1. tetragonal CrMnCs2Cl6 (space group No. 139): r2SCAN+U+rVV10 ΔHf -1.88 eV atom⁻¹
2. monoclinic Ta3UYbGe4 (space group No. 4): DFT (r2SCAN) mean atomic volume 18.6 Å^3/atom
3. orthorhombic hafnium monoboride (space group No. 63): DFT-PBE elastic shear modulus 161.3 GPa, E-modulus 380 GPa
4. triclinic LiBi2O6H (space group No. 1): r2SCAN+rVV10 magnetization M 0.00 μB/atom
5. trigonal ThK2As2 (space group No. 164): DFT-PBE magnetization M 0.00 μB/atom
6. Ti2CoCu (space group P3m1): DFT (r2SCAN) magnetization M 0.00 μB/atom
7. trigonal Al2MoTi3 (space group No. 164): DFT-PBE density ρ 5.05 g/cc, signed distance to the hull of all other phases (positive above) -32 meV atom⁻¹, atomization energy per atom 5.21 eV atom⁻¹, density of states at the Fermi level 0.39 per eV per atom
8. orthorhombic Co2BO4 (space group No. 74): r2SCAN+U maximum local magnetic moment 2.95 Bohr magnetons, magnetisation μ0M 1.40 T, energetic preference for ferromagnetism over the lowest-lying alternative ordering 9 meV per magnetic atom
9. orthorhombic NbK2P2 (space group No. 72): DFT-PBEsol mean atomic volume 29.2 Å^3/atom
10. Sr2Os3Si3 (space group P4/nmm): DFT (r2SCAN) calculated band gap Eg 0.00 eV
11. rhombohedral Ra2TiO6Te (space group No. 160): DFT (r2SCAN) ΔHf -2.59 eV atom⁻¹
12. monoclinic Ni2Cs3O5 (space group No. 8): r2SCAN+rVV10 mean atomic volume 23.2 Å^3/atom